Task: estimate the r2SCAN+rVV10 result for a free-standing (101) film of 6 cation layers cut from polar orthorhombic (Pca21) ZrO2 (polar axis c, with 1 × (F⁻ added on the positive face and O replaced by F on the negative face) per 37 Å² cell) (remark: not checked against measurements).
Answer: mean bond length in cation plane 1 from the P+ surface 2.075 Å, mean bond length in cation plane 2 from the P+ surface 2.166 Å, mean bond length in cation plane 3 from the P+ surface 2.158 Å, mean bond length in cation plane 4 from the P+ surface 2.149 Å, mean bond length in cation plane 5 from the P+ surface 2.145 Å and mean bond length in cation plane 6 from the P+ surface 2.058 Å

Task: estimate the r2SCAN+rVV10 result for an isolated slab with 8 metal-atom layers built from bulk ferroelectric Pca21 Hf0.5Zr0.5O2 in the (011) orientation (spontaneous polarization along c, Hf and Zr on alternating atomic planes, positive surface decorated with Cl⁻ and negative surface with H⁺, each at 1 per 37 Å²) (remark: not checked against measurements).
Answer: mean bond length in cation plane 1 from the P+ surface 2.129 Å, mean bond length in cation plane 2 from the P+ surface 2.134 Å, mean bond length in cation plane 3 from the P+ surface 2.143 Å, mean bond length in cation plane 4 from the P+ surface 2.140 Å, mean bond length in cation plane 5 from the P+ surface 2.138 Å and mean bond length in cation plane 6 from the P+ surface 2.137 Å